{"compound": "K1 Pd2 Se3", "space_group": "No. 164", "method": "optB86b-vdW", "formation energy [eV/atom]": -0.6}
{"compound": "In2 Li1 Zr1", "space_group": "No. 123", "method": "DFT (r2SCAN)", "formation energy [eV/atom]": -0.4}
{"compound": "Ag5 Na1 Se1", "space_group": "No. 129", "method": "r2SCAN+rVV10", "formation energy [eV/atom]": -0.3}
{"compound": "Al1 B4 Li2", "space_group": "No. 166", "method": "r2SCAN+rVV10", "theoretical band gap [eV]": 0.0}
{"compound": "W2Mo", "space_group": "P-3m1", "method": "DFT (r2SCAN)", "net magnetic moment [μB/atom]": 0.0}
{"compound": "Br3 Nb2 O3", "space_group": "No. 5", "method": "r2SCAN+rVV10", "density-of-states mass of the electrons [mₑ]": 2.69, "electron mass in the lightest direction [mₑ]": 0.35, "electrons' distance to the next band at their edge [eV]": 0.30, "density-of-states mass of the holes [mₑ]": 11.17, "hole mass in the lightest direction [mₑ]": 3.99, "hole mass in the heaviest direction [mₑ]": 40.77}
{"compound": "Ba7 Be2 O6 Te3", "space_group": "No. 166", "method": "hybrid DFT (HSE06)", "theoretical least direct gap [eV]": 3.47}
{"compound": "high-pressure orthorhombic iron tetraphosphide", "method": "DFT (r2SCAN)", "electronic permittivity": 17.28, "lowest optical vibration [cm⁻¹]": 176, "highest vibration at Γ, with the longitudinal shift [cm⁻¹]": 527, "largest principal refractive index": 4.24, "mean Born charge of Fe [e]": -5.83}
{"compound": "As2 Pd1 Sr1", "space_group": "No. 47", "method": "r2SCAN+rVV10", "formation energy [eV/atom]": -0.8}
{"compound": "Al1 Ge1 W1", "space_group": "No. 153", "method": "DFT (r2SCAN)", "formation energy [eV/atom]": -0.1}
{"compound": "lithium peroxide", "space_group": "No. 189", "method": "DFT (r2SCAN)", "mean mass of the heavier carrier [mₑ]": 2.27, "ratio of the heavier carrier's mean mass to the lighter one's": 2.85}
{"compound": "BaPr4Pt5", "space_group": "Cmcm", "method": "r2SCAN+rVV10", "spin polarisation of the current, negative for the minority spin [%]": 0.0, "root-mean-square Fermi velocity [10⁵ m/s]": 5.15, "lowest plasma frequency of any direction [eV]": 1.91, "resistivity times mean free path [10⁻¹⁶ Ω m²]": 16.8, "resistivity times mean free path, along the best axis [10⁻¹⁶ Ω m²]": 11.4, "resistivity times mean free path, along the worst axis [10⁻¹⁶ Ω m²]": 62.0}
{"compound": "Pb1 Ta2 Te4", "space_group": "No. 166", "method": "r2SCAN+rVV10", "density [g/cm³]": 9.11, "energy above competing phases [meV/atom]": 87, "cohesive energy [eV/atom]": 4.61, "states at Fermi level [per eV per atom]": 0.72}
{"compound": "Zr4Ni4Pb3Bi", "space_group": "I-42m", "method": "DFT (r2SCAN)", "volume [Å³/atom]": 20}
{"compound": "RaAu", "space_group": "Pm-3m", "system": "wavelength: 633, thickness: 10", "method": "PBEsol, for the best-conducting or the mean polarisation", "remark": "above a zero of ε1 at 2.46 eV that is too damped to count", "energy of the lowest plasmon for the best-conducting or the mean polarisation [eV]": 8.55}
{"compound": "Ga2 La1 Rh3", "space_group": "No. 191", "method": "DFT (PBE)", "theoretical band gap [eV]": 0.0}
{"compound": "gallium selenide", "space_group": "No. 164", "method": "hybrid DFT (HSE06)", "theoretical least direct gap [eV]": 1.64, "experiment": "GaSe (mixed γ-ε): smallest direct gap = 2.13 eV (single crystal, 1.5 K, at zone centre, mixed γ-ε stacking, exciton series fit)"}
{"compound": "UV2O8", "space_group": "Pnma", "method": "r2SCAN+rVV10", "lowest optical vibration [cm⁻¹]": 45, "highest vibration at Γ, with the longitudinal shift [cm⁻¹]": 1041}
{"compound": "La2 N6 Sr1 Ta2", "space_group": "No. 139", "method": "DFT (r2SCAN)", "formation energy [eV/atom]": -1.5}
{"compound": "Ba1 Co1 H8 Mg2", "space_group": "No. 164", "method": "r2SCAN+rVV10, for the best-conducting or the mean polarisation", "energy of the lowest plasmon for the best-conducting or the mean polarisation [eV]": 1.65}
{"compound": "K1 Na1 O3 Pb2", "space_group": "No. 1", "method": "HSE06 with spin-orbit coupling", "Rashba coefficient of the valence edge in HSE06 [eV Å]": 0.27, "overall share of the conduction edge's spins on one axis in HSE06 [%]": 54, "excess of the least direct gap over the band gap with spin-orbit coupling in HSE06 [eV]": 0.02, "overall share of the valence edge's spins on one axis in HSE06 [%]": 59, "valley splitting of the valence edge in HSE06 [meV]": 0.000}
{"compound": "P1 Ru1 V1", "space_group": "No. 62", "method": "DFT (r2SCAN)", "root-mean-square Fermi velocity [10⁵ m/s]": 1.82}
{"compound": "Ba1 K2 Se4 Sn1", "space_group": "No. 121", "method": "DFT (r2SCAN)", "volume [Å³/atom]": 31}
{"compound": "strontium monofluoride", "space_group": "No. 129", "method": "vdW-DF3-opt2", "net magnetic moment [μB/atom]": 0.0}